Relaxed structures from a DFT study of these cases:
- HfCl4 adsorbed on a full inhibitor layer of 1-octanethiol (bound by OctSH → C8H17S* + ½ H2; 6.1 per nm²) on bare W(110)
- the reaction HfCl4 → HfCl3* + Cl* at a full inhibitor layer of 1-octanethiol (bound by OctSH → C8H17S* + ½ H2; 6.1 per nm²) on bare W(110)
- the reaction [C8H17S]* + HfCl4 → Cl* + [C8H17S]HfCl3 at a full inhibitor layer of 1-octanethiol (bound by OctSH → C8H17S* + ½ H2; 6.1 per nm²) on bare W(110)
- HfCl4 adsorbed on a full inhibitor layer of 1-octanethiol (bound by OctSH → C8H17S* + ½ H2; 6.1 per nm²), less one molecule per cell, on bare W(110)
- the reaction HfCl4 → HfCl3* + Cl* at a full inhibitor layer of 1-octanethiol (bound by OctSH → C8H17S* + ½ H2; 6.1 per nm²), less one molecule per cell, on bare W(110)
- the reaction [C8H17S]* + HfCl4 → Cl* + [C8H17S]HfCl3* at a full inhibitor layer of 1-octanethiol (bound by OctSH → C8H17S* + ½ H2; 6.1 per nm²), less one molecule per cell, on bare W(110)

They can include metastable forms and reference structures, such as a clean host or a free molecule. Learned potentials proposed many of the starting structures, and made any amorphous part.

A slab (C72Cl4H153HfS9W84), relaxed in r2SCAN+rVV10 with the first 42 atoms held:
323
Lattice="12.9382 0 0 -5.9863 11.47 0 0 0 37.5" pbc="T T F"
W 3.862 0.273 6
W 11.586 0.819 6
W 6.373 1.365 6
W 1.159 1.912 6
W 8.883 2.458 6
W 3.669 3.004 6
W -1.545 3.55 6
W 6.179 4.096 6
W 0.965 4.643 6
W 8.69 5.189 6
W 3.476 5.735 6
W -1.738 6.281 6
W 5.986 6.827 6
W 0.772 7.374 6
W 8.497 7.92 6
W 3.283 8.466 6
W -1.931 9.012 6
W 5.793 9.558 6
W 0.579 10.104 6
W -4.635 10.651 6
W 3.09 11.197 6
W 0 0 8.235
W 7.724 0.546 8.235
W 2.51 1.092 8.235
W 10.235 1.639 8.235
W 5.021 2.185 8.235
W -0.193 2.731 8.235
W 7.531 3.277 8.235
W 2.317 3.823 8.235
W 10.042 4.37 8.235
W 4.828 4.916 8.235
W -0.386 5.462 8.235
W 7.338 6.008 8.235
W 2.124 6.554 8.235
W -3.09 7.101 8.235
W 4.635 7.647 8.235
W -0.579 8.193 8.235
W 7.145 8.739 8.235
W 1.931 9.285 8.235
W -3.283 9.832 8.235
W 4.441 10.378 8.235
W -0.772 10.924 8.235
W 3.859 0.271 10.476
W 11.589 0.823 10.472
W 6.373 1.361 10.476
W 1.158 1.919 10.464
W 8.877 2.467 10.464
W 3.68 3.003 10.465
W -1.539 3.552 10.464
W 6.176 4.095 10.476
W 0.968 4.646 10.471
W 8.69 5.184 10.476
W 3.476 5.741 10.463
W -1.744 6.29 10.463
W 5.997 6.828 10.466
W 0.778 7.375 10.463
W 8.493 7.918 10.476
W 3.285 8.469 10.473
W -1.93 9.007 10.477
W 5.793 9.566 10.464
W 0.574 10.113 10.465
W -4.623 10.65 10.466
W 3.096 11.199 10.464
W -0.004 0.013 12.64
W 10.246 1.638 12.642
W -0.188 2.737 12.644
W 2.314 3.835 12.64
W -0.375 5.461 12.641
W 2.126 6.556 12.64
W 4.631 7.66 12.64
W 1.944 9.285 12.641
W 4.446 10.384 12.644
W 7.736 0.55 12.669
W 2.512 1.104 12.67
W 5.021 2.198 12.669
W 7.542 3.282 12.672
W 10.053 4.372 12.669
W 4.829 4.927 12.67
W 7.338 6.022 12.668
W -3.079 7.105 12.669
W -0.568 8.195 12.669
W 7.147 8.752 12.67
W -3.283 9.846 12.67
W -0.761 10.928 12.671
S 11.326 0.387 14.476
S 0.705 4.21 14.477
S 3.011 8.013 14.471
S 6.354 0.384 14.669
S 5.341 3.63 14.663
S 8.673 4.208 14.669
S 7.654 7.452 14.664
S -1.951 8.033 14.667
S -2.966 11.277 14.665
H 9.371 2.116 15.717
H 3.175 3.278 15.735
H -1.26 5.94 15.714
H 5.488 7.101 15.736
H 1.058 9.76 15.716
H -5.134 10.926 15.736
H 4.328 1.965 16.034
H 0.587 2.306 15.957
H 7.663 2.504 15.997
C 8.678 2.911 16.001
C 4.206 3.051 16.014
H -0.937 3.231 15.953
C 0.153 3.308 16.029
H 6.643 5.789 16.037
H 2.906 6.12 15.961
H -2.967 6.334 15.996
C -1.95 6.737 15.999
C 6.519 6.876 16.015
H 1.38 7.04 15.959
C 2.469 7.122 16.028
H -3.98 9.613 16.035
H 5.221 9.953 15.955
H -0.648 10.155 15.998
C 0.369 10.558 16.001
C -4.102 10.699 16.015
H 3.698 10.88 15.953
C 4.788 10.956 16.028
H 4.012 7.99 17.247
H 2.51 8.89 17.249
C 11.226 0.228 17.272
H 12.316 0.342 17.257
H 10.816 1.244 17.263
C 9.006 3.573 17.328
C 4.646 3.683 17.323
H 5.743 3.715 17.35
C 0.602 4.051 17.275
H 1.692 4.168 17.26
H 0.189 5.066 17.265
C -1.617 7.396 17.326
C 6.958 7.511 17.323
H 8.055 7.546 17.349
C 2.922 7.874 17.265
C 0.701 11.217 17.328
C -3.663 11.332 17.324
H 6.201 0.731 17.366
H 1.996 0.909 17.363
H 10.082 3.78 17.386
H 8.515 4.554 17.365
H 4.321 4.731 17.361
H -0.54 7.597 17.384
H -2.102 8.381 17.363
H 6.631 8.558 17.36
H -2.566 11.366 17.351
H 1.778 11.419 17.386
H 8.999 1.762 18.52
H 4.543 1.907 18.528
H 7.474 2.615 18.496
H 3.066 2.841 18.544
C 8.56 2.766 18.544
H -1.632 5.586 18.518
H 6.863 5.735 18.53
H -3.154 6.446 18.493
C -2.067 6.593 18.541
H 5.382 6.663 18.545
C 2.503 7.167 18.549
H 0.688 9.406 18.52
H -3.761 9.555 18.529
H -0.834 10.266 18.498
C 0.253 10.412 18.544
H -5.241 10.486 18.547
H 0.599 2.322 18.563
C 4.158 2.934 18.558
H -0.908 3.208 18.565
C 0.182 3.337 18.557
H 2.919 6.151 18.558
C 6.474 6.761 18.559
H 1.413 7.04 18.558
H 5.234 9.969 18.559
C -4.149 10.582 18.56
H 3.728 10.859 18.563
C 4.819 10.986 18.555
C 11.239 0.245 19.821
H 12.329 0.371 19.817
H 10.824 1.26 19.821
C 4.602 3.608 19.85
H 5.692 3.739 19.832
C 0.614 4.069 19.823
H 1.704 4.197 19.818
H 0.197 5.084 19.82
C -1.701 7.28 19.849
H 8.003 7.573 19.834
C 2.937 7.901 19.812
H 4.027 8.024 19.811
H -2.109 8.3 19.847
H 2.524 8.917 19.808
H -2.615 11.388 19.834
H 6.199 0.649 19.852
H 1.865 0.802 19.891
C 8.926 3.455 19.852
H 10.016 3.583 19.901
H 8.513 4.473 19.851
H 4.187 4.625 19.887
H -0.611 7.403 19.9
C 6.914 7.438 19.851
H 6.494 8.452 19.889
C 0.623 11.1 19.852
H 1.713 11.226 19.898
C -3.706 11.256 19.852
H 8.838 1.691 21.086
H 4.649 1.851 21.093
H 0.605 2.333 21.094
H 7.356 2.62 21.069
H 3.116 2.69 21.11
C 8.45 2.718 21.096
C 4.202 2.854 21.109
H -0.898 3.223 21.101
C 0.193 3.35 21.098
H -1.798 5.518 21.085
H 6.973 5.681 21.094
H 2.91 6.158 21.07
H -3.276 6.452 21.065
C -2.182 6.546 21.093
H 5.432 6.507 21.106
C 6.516 6.68 21.109
H 1.413 7.058 21.074
C 2.505 7.178 21.079
H 0.532 9.336 21.087
H -3.655 9.498 21.094
H 5.24 9.975 21.086
H -5.189 10.336 21.115
H -0.945 10.271 21.076
C 0.148 10.365 21.098
C -4.103 10.5 21.112
H 3.738 10.868 21.095
C 4.829 10.993 21.093
C 11.243 0.225 22.374
H 12.334 0.35 22.38
H 6.176 0.609 22.399
H 1.834 0.745 22.41
H 10.83 1.242 22.392
C 8.867 3.404 22.389
H 9.96 3.507 22.409
C 4.607 3.57 22.39
H 5.692 3.74 22.388
C 0.622 4.061 22.375
H 1.713 4.183 22.377
H 8.478 4.431 22.4
H 4.155 4.572 22.402
H 0.21 5.078 22.384
C -1.764 7.234 22.385
H -0.67 7.333 22.404
C 6.91 7.399 22.392
H 7.993 7.582 22.394
C 2.928 7.871 22.365
H 4.02 7.983 22.385
H -2.149 8.262 22.394
H 6.446 8.395 22.406
H 2.524 8.891 22.389
C 0.575 11.051 22.389
C -3.695 11.216 22.393
H 1.669 11.151 22.401
H -2.611 11.39 22.386
H 8.804 1.651 23.628
H 4.665 1.827 23.643
H 0.591 2.306 23.613
H 7.317 2.566 23.621
H 3.127 2.652 23.646
C 8.408 2.673 23.644
H -0.9 3.214 23.636
C 0.192 3.327 23.639
H -1.838 5.481 23.625
H 6.993 5.656 23.645
H 2.858 6.084 23.554
H -3.317 6.409 23.623
H 5.439 6.449 23.637
C -2.225 6.506 23.641
H 1.379 7.012 23.583
C 2.472 7.109 23.602
H 0.505 9.299 23.633
H -3.625 9.469 23.64
H 5.235 9.932 23.6
H -0.971 10.23 23.637
C 0.121 10.326 23.649
H 3.737 10.83 23.624
C 4.828 10.95 23.632
C 4.21 2.824 23.656
C 6.518 6.644 23.655
H -5.165 10.288 23.656
C -4.084 10.465 23.659
C 11.249 0.167 24.918
C 8.832 3.369 24.93
C 4.605 3.554 24.932
C 0.636 4.02 24.92
C -1.787 7.2 24.923
C 6.889 7.382 24.934
C 2.908 7.754 24.906
C 0.566 11.022 24.929
C -3.681 11.193 24.933
H 12.336 0.279 24.952
H 6.145 0.566 24.99
H 1.842 0.713 24.984
H 10.815 1.167 24.995
H 9.919 3.478 24.978
H 5.689 3.696 24.987
H 1.724 4.118 24.956
H 8.404 4.374 24.996
H 4.146 4.547 24.979
H 0.215 5.026 24.991
H -0.698 7.299 24.963
H 7.968 7.554 24.991
H 3.995 7.842 24.968
H -2.203 8.209 24.993
H 6.403 8.361 24.982
H 2.484 8.754 25.027
H 1.656 11.111 24.97
H -2.598 11.341 24.979
H 2.578 7.139 25.75
H 8.512 2.811 25.813
H 4.293 3.006 25.823
H 0.324 3.465 25.807
H -2.102 6.647 25.811
H 6.592 6.821 25.823
H 0.242 10.477 25.818
H -3.981 10.639 25.826
H 4.958 11.07 25.8
Cl 0.417 8.101 27.769
Cl 2.912 5.234 27.895
Cl 4.151 8.85 28.01
Hf 2.456 7.391 28.579
Cl 2.314 7.364 30.873

A slab (C72Cl4H153HfS9W84), relaxed in r2SCAN+rVV10 with the first 42 atoms held:
323
Lattice="12.9382 0 0 -5.9863 11.47 0 0 0 37.5" pbc="T T F"
W 3.862 0.273 6
W 11.586 0.819 6
W 6.373 1.365 6
W 1.159 1.912 6
W 8.883 2.458 6
W 3.669 3.004 6
W -1.545 3.55 6
W 6.179 4.096 6
W 0.965 4.643 6
W 8.69 5.189 6
W 3.476 5.735 6
W -1.738 6.281 6
W 5.986 6.827 6
W 0.772 7.374 6
W 8.497 7.92 6
W 3.283 8.466 6
W -1.931 9.012 6
W 5.793 9.558 6
W 0.579 10.104 6
W -4.635 10.651 6
W 3.09 11.197 6
W 0 0 8.235
W 7.724 0.546 8.235
W 2.51 1.092 8.235
W 10.235 1.639 8.235
W 5.021 2.185 8.235
W -0.193 2.731 8.235
W 7.531 3.277 8.235
W 2.317 3.823 8.235
W 10.042 4.37 8.235
W 4.828 4.916 8.235
W -0.386 5.462 8.235
W 7.338 6.008 8.235
W 2.124 6.554 8.235
W -3.09 7.101 8.235
W 4.635 7.647 8.235
W -0.579 8.193 8.235
W 7.145 8.739 8.235
W 1.931 9.285 8.235
W -3.283 9.832 8.235
W 4.441 10.378 8.235
W -0.772 10.924 8.235
W 3.859 0.271 10.476
W 11.589 0.823 10.472
W 6.374 1.361 10.478
W 1.158 1.918 10.462
W 8.878 2.467 10.465
W 3.679 3.004 10.465
W -1.538 3.552 10.463
W 6.176 4.095 10.477
W 0.968 4.646 10.473
W 8.692 5.184 10.478
W 3.475 5.742 10.462
W -1.743 6.29 10.467
W 5.997 6.827 10.464
W 0.779 7.376 10.464
W 8.494 7.918 10.476
W 3.285 8.469 10.473
W -1.929 9.007 10.478
W 5.793 9.566 10.463
W 0.575 10.114 10.466
W -4.624 10.649 10.464
W 3.097 11.199 10.464
W -0.003 0.011 12.639
W 10.246 1.637 12.641
W -0.191 2.735 12.643
W 2.313 3.836 12.641
W -0.373 5.46 12.644
W 2.127 6.559 12.642
W 4.631 7.66 12.64
W 1.944 9.284 12.642
W 4.446 10.385 12.645
W 7.736 0.55 12.668
W 2.51 1.102 12.669
W 5.02 2.197 12.665
W 7.541 3.284 12.676
W 10.052 4.372 12.669
W 4.827 4.926 12.67
W 7.337 6.02 12.666
W -3.079 7.106 12.676
W -0.568 8.196 12.67
W 7.144 8.749 12.67
W -3.284 9.844 12.665
W -0.763 10.929 12.675
S 11.336 0.39 14.477
S 0.7 4.189 14.477
S 3.023 8.021 14.473
S 6.36 0.383 14.668
S 5.342 3.624 14.66
S 8.677 4.205 14.672
S 7.66 7.447 14.66
S -1.944 8.027 14.672
S -2.959 11.27 14.659
H 9.379 2.11 15.712
H 3.177 3.269 15.728
H -1.243 5.931 15.714
H 5.495 7.089 15.726
H 1.078 9.756 15.703
H -5.123 10.917 15.726
H 4.331 1.954 16.026
H 0.607 2.29 15.964
H 7.674 2.5 16.003
C 8.689 2.906 16.001
C 4.208 3.04 16.01
H -0.92 3.207 15.97
C 0.169 3.29 16.037
H 6.652 5.778 16.029
H 2.929 6.114 15.95
H -2.948 6.322 16.003
C -1.932 6.728 16.002
C 6.526 6.863 16.01
H 1.401 7.032 15.96
C 2.491 7.114 16.027
H -3.971 9.601 16.026
H 5.249 9.948 15.95
H -0.627 10.146 15.998
C 0.388 10.552 15.994
C -4.093 10.687 16.009
H 3.721 10.866 15.957
C 4.811 10.948 16.028
C 11.247 0.218 17.274
H 12.337 0.33 17.263
H 10.839 1.236 17.263
C 9.025 3.566 17.327
C 4.644 3.67 17.321
H 5.741 3.707 17.349
C 0.622 4.037 17.278
H 1.712 4.147 17.264
H 0.214 5.054 17.264
C -1.597 7.388 17.328
C 6.96 7.497 17.321
H 8.057 7.539 17.348
C 2.945 7.859 17.268
H 4.035 7.967 17.255
H 2.54 8.878 17.254
C 0.727 11.211 17.319
C -3.657 11.318 17.32
H -2.56 11.353 17.348
H 6.228 0.725 17.359
H 2.002 0.894 17.359
H 10.102 3.768 17.382
H 8.54 4.55 17.365
H 4.315 4.716 17.361
H -0.52 7.589 17.384
H -2.082 8.372 17.365
H 6.625 8.541 17.361
H 1.804 11.413 17.373
H 9.014 1.757 18.522
H 4.548 1.892 18.525
H 7.491 2.616 18.499
H 3.067 2.82 18.541
C 8.578 2.763 18.545
H -1.612 5.58 18.524
H 6.873 5.717 18.524
H -3.133 6.441 18.5
C -2.046 6.586 18.546
H 5.388 6.64 18.543
C 2.515 7.153 18.55
H 0.718 9.402 18.512
H -3.757 9.54 18.523
H -0.806 10.258 18.489
C 0.281 10.407 18.535
H -5.236 10.471 18.54
H 0.603 2.311 18.569
C 4.159 2.918 18.556
H -0.897 3.21 18.566
C 0.195 3.33 18.561
H 2.923 6.134 18.559
C 6.48 6.742 18.556
H 1.424 7.034 18.554
H 5.243 9.96 18.562
C -4.143 10.567 18.554
H 3.741 10.856 18.558
C 4.832 10.978 18.555
C 11.25 0.235 19.824
H 12.34 0.359 19.823
H 6.223 0.645 19.839
H 10.838 1.252 19.822
C 4.599 3.593 19.848
H 5.689 3.728 19.831
C 0.629 4.059 19.827
H 1.719 4.181 19.825
H 8.538 4.472 19.848
H 0.217 5.076 19.825
C 6.919 7.418 19.848
H 8.009 7.556 19.83
C 2.949 7.882 19.816
H 4.04 8.002 19.815
H -2.084 8.297 19.847
H 2.54 8.9 19.812
C 0.647 11.097 19.841
C -3.702 11.24 19.846
H -2.611 11.374 19.829
H 1.867 0.785 19.886
C 8.947 3.453 19.851
H 10.038 3.577 19.899
H 4.18 4.607 19.886
C -1.677 7.277 19.852
H -0.586 7.4 19.899
H 6.497 8.431 19.887
H 1.737 11.222 19.891
H 8.851 1.691 21.088
H 4.652 1.835 21.089
H 0.609 2.321 21.097
H 7.375 2.629 21.073
H 3.115 2.669 21.107
C 8.47 2.72 21.098
C 4.2 2.836 21.106
H -0.891 3.218 21.099
C 0.2 3.34 21.1
H -1.775 5.519 21.095
H 6.982 5.661 21.09
H 2.92 6.141 21.078
H -3.249 6.459 21.077
C -2.155 6.549 21.101
H 5.441 6.487 21.108
C 6.525 6.659 21.107
H 1.425 7.045 21.083
C 2.517 7.162 21.085
H 0.552 9.334 21.076
H -3.648 9.48 21.084
H 5.241 9.963 21.086
H -5.183 10.316 21.108
H -0.927 10.268 21.055
C 0.167 10.362 21.085
C -4.098 10.481 21.104
H 3.743 10.862 21.093
C 4.835 10.983 21.094
C 11.249 0.213 22.377
H 12.34 0.332 22.383
H 6.19 0.609 22.382
H 1.836 0.721 22.409
H 10.84 1.231 22.395
C 8.895 3.406 22.389
H 9.989 3.501 22.405
C 4.604 3.552 22.387
H 5.688 3.726 22.385
C 0.627 4.048 22.378
H 1.718 4.166 22.386
H 8.514 4.435 22.399
H 4.148 4.552 22.402
H 0.219 5.067 22.387
C -1.727 7.24 22.388
H -0.633 7.334 22.402
C 6.924 7.38 22.388
H 8.008 7.559 22.385
C 2.946 7.861 22.367
H 4.038 7.978 22.373
H -2.107 8.27 22.392
H 6.463 8.376 22.4
H 2.538 8.879 22.387
C 0.584 11.049 22.377
H 1.678 11.142 22.402
C -3.691 11.193 22.387
H -2.607 11.372 22.379
H 8.82 1.654 23.631
H 4.66 1.802 23.63
H 0.591 2.296 23.622
H 3.126 2.634 23.648
H 7.343 2.586 23.63
C 8.436 2.681 23.647
H -0.903 3.199 23.626
C 0.188 3.316 23.64
H -1.8 5.498 23.641
H 6.999 5.636 23.64
H 2.905 6.089 23.578
H -3.278 6.428 23.638
H 5.453 6.446 23.644
H 1.42 7.005 23.616
C 2.512 7.112 23.619
H 0.493 9.3 23.621
H -3.621 9.435 23.618
H 5.229 9.916 23.596
H -0.981 10.235 23.604
C 0.111 10.328 23.631
C -4.075 10.433 23.649
H 3.737 10.822 23.624
C 4.828 10.936 23.632
C 4.21 2.801 23.652
C -2.185 6.524 23.652
C 6.534 6.629 23.653
H -5.157 10.262 23.65
C 11.253 0.144 24.921
C 8.875 3.374 24.93
C 4.617 3.522 24.93
C 0.615 4.016 24.922
C -1.744 7.226 24.93
C 6.923 7.362 24.93
C 2.963 7.778 24.909
H 4.05 7.889 24.935
C 0.543 11.023 24.913
C -3.662 11.146 24.929
H 12.339 0.262 24.953
H 6.139 0.574 24.966
H 1.872 0.67 24.99
H 10.812 1.14 25.013
H 9.965 3.464 24.974
H 5.701 3.66 24.977
H 1.703 4.111 24.973
H 8.466 4.386 24.993
H 4.161 4.515 24.985
H 0.197 5.024 24.978
H -0.655 7.323 24.97
H 8.005 7.509 24.987
H -2.16 8.235 24.992
H 6.459 8.352 24.975
H 2.53 8.779 25.007
H 1.633 11.096 24.97
H -2.578 11.28 24.975
H 8.55 2.825 25.816
H 4.312 2.965 25.818
H 0.286 3.469 25.808
H -2.062 6.678 25.82
H 6.612 6.812 25.821
H 2.666 7.198 25.784
H 0.196 10.487 25.8
H -3.968 10.586 25.816
H 4.969 11.036 25.799
Cl 8.554 0.37 27.85
Cl 0.868 8.47 28.038
Cl 4.646 8.711 27.967
Hf 2.701 9.704 28.701
Cl 2.737 9.816 30.999

A slab (C72H153S9W84), relaxed in r2SCAN+rVV10 with the first 42 atoms held:
318
Lattice="12.9382 0 0 -5.9863 11.47 0 0 0 32.5" pbc="T T F"
W 3.862 0.273 6
W 11.586 0.819 6
W 6.373 1.365 6
W 1.159 1.912 6
W 8.883 2.458 6
W 3.669 3.004 6
W -1.545 3.55 6
W 6.179 4.096 6
W 0.965 4.643 6
W 8.69 5.189 6
W 3.476 5.735 6
W -1.738 6.281 6
W 5.986 6.827 6
W 0.772 7.374 6
W 8.497 7.92 6
W 3.283 8.466 6
W -1.931 9.012 6
W 5.793 9.558 6
W 0.579 10.104 6
W -4.635 10.651 6
W 3.09 11.197 6
W 0 0 8.235
W 7.724 0.546 8.235
W 2.51 1.092 8.235
W 10.235 1.639 8.235
W 5.021 2.185 8.235
W -0.193 2.731 8.235
W 7.531 3.277 8.235
W 2.317 3.823 8.235
W 10.042 4.37 8.235
W 4.828 4.916 8.235
W -0.386 5.462 8.235
W 7.338 6.008 8.235
W 2.124 6.554 8.235
W -3.09 7.101 8.235
W 4.635 7.647 8.235
W -0.579 8.193 8.235
W 7.145 8.739 8.235
W 1.931 9.285 8.235
W -3.283 9.832 8.235
W 4.441 10.378 8.235
W -0.772 10.924 8.235
W 3.858 0.271 10.477
W 11.589 0.823 10.472
W 6.373 1.361 10.476
W 1.158 1.918 10.464
W 8.878 2.467 10.465
W 3.68 3.003 10.465
W -1.538 3.553 10.463
W 6.175 4.094 10.477
W 0.968 4.646 10.472
W 8.69 5.184 10.476
W 3.476 5.742 10.464
W -1.743 6.29 10.465
W 5.997 6.827 10.465
W 0.779 7.376 10.463
W 8.493 7.918 10.477
W 3.285 8.469 10.472
W -1.931 9.007 10.476
W 5.793 9.565 10.464
W 0.574 10.113 10.466
W -4.624 10.65 10.465
W 3.096 11.199 10.463
W -0.005 0.011 12.642
W 10.248 1.638 12.642
W -0.189 2.736 12.642
W 2.312 3.834 12.642
W -0.373 5.462 12.642
W 2.128 6.559 12.642
W 4.629 7.658 12.642
W 1.945 9.285 12.642
W 4.445 10.383 12.641
W 7.735 0.551 12.67
W 2.509 1.103 12.67
W 5.02 2.196 12.67
W 7.543 3.282 12.67
W 10.052 4.374 12.67
W 4.827 4.926 12.669
W 7.337 6.02 12.67
W -3.078 7.105 12.67
W -0.569 8.197 12.67
W 7.144 8.75 12.67
W -3.283 9.843 12.671
W -0.761 10.928 12.668
S 11.32 0.38 14.477
S 0.7 4.205 14.477
S 3.015 8.024 14.478
S 6.347 0.394 14.663
S 5.327 3.624 14.665
S 8.667 4.216 14.665
S 7.644 7.447 14.664
S -1.956 8.041 14.664
S -2.978 11.271 14.666
H 9.367 2.129 15.723
H 3.152 3.276 15.72
H -1.259 5.953 15.722
H 5.469 7.096 15.72
H 1.056 9.775 15.722
H -5.155 10.925 15.72
H -0.941 3.222 15.95
H 3.692 10.868 15.949
H 4.293 1.948 16.009
H 0.583 2.297 15.951
H 7.662 2.526 16.014
C 8.679 2.929 16.005
C 4.18 3.036 16.003
C 0.148 3.299 16.025
H 6.612 5.77 16.009
H 2.9 6.119 15.953
H -2.962 6.353 16.014
C -1.945 6.754 16.005
C 6.497 6.858 16.003
H 1.376 7.043 15.952
C 2.465 7.121 16.027
H -4.016 9.596 16.01
H 5.216 9.943 15.951
H -0.647 10.176 16.013
C 0.37 10.577 16.004
C -4.128 10.684 16.003
C 4.781 10.945 16.025
C 11.216 0.216 17.271
H 12.306 0.329 17.259
H 10.807 1.233 17.261
C 4.617 3.646 17.323
C 9.021 3.603 17.323
C 0.597 4.04 17.272
H 1.687 4.153 17.259
H 0.188 5.057 17.262
C -1.602 7.428 17.322
C 6.934 7.469 17.322
C 2.914 7.863 17.273
H 4.004 7.976 17.259
H 2.505 8.88 17.262
C -3.69 11.295 17.323
C 0.714 11.251 17.321
H 6.208 0.762 17.355
H 1.986 0.876 17.37
H 5.715 3.661 17.358
H 10.097 3.812 17.368
H 8.53 4.585 17.355
H 4.309 4.698 17.37
H 8.031 7.485 17.358
H -0.526 7.638 17.367
H -2.094 8.409 17.355
H 6.624 8.521 17.368
H -2.593 11.311 17.358
H 1.79 11.461 17.365
H 9.025 1.804 18.532
H 4.47 1.857 18.507
H 7.499 2.657 18.512
H 3.013 2.823 18.526
C 8.586 2.809 18.55
C 4.107 2.893 18.547
H -1.595 5.628 18.53
H 6.788 5.681 18.508
H -3.121 6.479 18.513
C -2.035 6.632 18.549
H 5.331 6.646 18.526
C 6.425 6.716 18.547
H -3.834 9.505 18.507
H 0.723 9.452 18.53
H -0.804 10.302 18.512
H -5.292 10.469 18.527
C -4.198 10.54 18.547
C 0.282 10.456 18.549
H 0.578 2.309 18.557
H -0.92 3.21 18.56
C 0.171 3.329 18.553
H 2.895 6.133 18.559
H 1.397 7.034 18.561
C 2.488 7.153 18.554
H 5.211 9.956 18.557
H 3.712 10.857 18.559
C 4.803 10.975 18.553
C 11.229 0.232 19.819
H 12.32 0.35 19.815
H 6.228 0.703 19.841
H 10.822 1.251 19.817
C 4.556 3.542 19.849
C 8.96 3.509 19.849
H 5.65 3.644 19.842
C 0.61 4.056 19.819
H 1.701 4.174 19.815
H 8.547 4.527 19.841
H 0.203 5.074 19.817
C -1.66 7.332 19.849
C 6.873 7.366 19.849
H 7.967 7.468 19.842
C 2.927 7.88 19.82
H 4.018 7.998 19.816
H -2.074 8.35 19.842
H 2.52 8.899 19.818
C -3.749 11.19 19.849
C 0.656 11.156 19.848
H -2.656 11.292 19.842
H 1.849 0.746 19.894
H 10.05 3.637 19.891
H 4.169 4.569 19.894
H -0.57 7.462 19.89
H 6.485 8.393 19.893
H 1.746 11.286 19.889
H 4.539 1.769 21.07
H 8.878 1.755 21.097
H 0.587 2.319 21.091
H 3.036 2.661 21.095
H 7.396 2.682 21.075
C 4.127 2.786 21.098
C 8.489 2.782 21.1
H -0.91 3.22 21.093
C 0.181 3.34 21.093
H -1.739 5.578 21.096
H 6.856 5.593 21.07
H 2.905 6.144 21.092
H -3.223 6.502 21.075
H 5.353 6.485 21.095
C -2.13 6.604 21.1
C 6.444 6.61 21.098
H 1.407 7.043 21.094
C 2.499 7.164 21.094
H -3.765 9.416 21.07
H 0.578 9.402 21.096
H 5.219 9.966 21.091
H -5.269 10.307 21.095
H -0.906 10.326 21.075
C -4.178 10.433 21.098
C 0.187 10.428 21.099
H 3.722 10.867 21.093
C 4.814 10.987 21.093
C 11.229 0.226 22.369
H 12.32 0.343 22.375
H 1.825 0.668 22.41
H 6.201 0.681 22.39
H 10.823 1.246 22.377
C 4.555 3.472 22.388
C 8.906 3.478 22.388
H 5.646 3.597 22.39
H 10 3.577 22.41
C 0.61 4.049 22.37
H 1.701 4.166 22.376
H 4.145 4.491 22.41
H 8.52 4.505 22.391
H 0.204 5.069 22.378
C -1.713 7.3 22.388
C 6.871 7.297 22.387
H -0.619 7.401 22.409
H 7.962 7.422 22.391
C 2.927 7.874 22.371
H 4.018 7.991 22.377
H -2.101 8.328 22.39
H 6.461 8.316 22.41
H 2.521 8.893 22.378
C -3.751 11.12 22.388
C 0.603 11.124 22.387
H -2.66 11.245 22.391
H 1.697 11.226 22.408
H 4.525 1.707 23.613
H 8.837 1.734 23.641
H 0.572 2.297 23.613
H 3.034 2.614 23.637
H 7.351 2.649 23.617
C 4.124 2.727 23.644
C 8.441 2.756 23.646
H -0.92 3.203 23.619
C 0.171 3.318 23.632
H 6.841 5.533 23.614
H -1.782 5.556 23.64
H 2.889 6.122 23.615
H 5.35 6.438 23.636
H -3.268 6.47 23.617
C -2.177 6.578 23.646
C 6.44 6.552 23.643
H 1.397 7.027 23.619
C 2.487 7.143 23.633
H -3.781 9.355 23.615
H 0.536 9.38 23.639
H 5.204 9.945 23.613
H -5.273 10.261 23.637
H -0.951 10.293 23.616
C -4.183 10.375 23.644
C 0.139 10.402 23.645
H 3.712 10.851 23.618
C 4.803 10.966 23.632
C 11.218 0.194 24.914
C 4.564 3.416 24.929
C 8.855 3.463 24.93
C 0.6 4.015 24.915
C 6.877 7.242 24.929
C -1.764 7.285 24.929
C 2.915 7.841 24.916
C -3.745 11.065 24.93
C 0.552 11.109 24.929
H 12.306 0.292 24.963
H 1.84 0.611 24.987
H 6.116 0.646 24.979
H 10.797 1.201 24.973
H 5.653 3.495 24.983
H 9.943 3.564 24.99
H 1.688 4.113 24.963
H 4.162 4.432 24.988
H 8.434 4.471 24.979
H 0.178 5.022 24.975
H 7.966 7.323 24.983
H -0.676 7.386 24.989
H 4.003 7.938 24.965
H -2.184 8.293 24.978
H 6.474 8.258 24.986
H 2.494 8.848 24.974
H -2.656 11.144 24.985
H 1.64 11.211 24.989
H 4.224 2.872 25.813
H 8.522 2.917 25.815
H 0.276 3.464 25.801
H -2.098 6.739 25.815
H 6.537 6.698 25.813
H 2.589 7.291 25.801
H -4.086 10.521 25.813
H 0.22 10.562 25.814
H 4.906 11.114 25.8
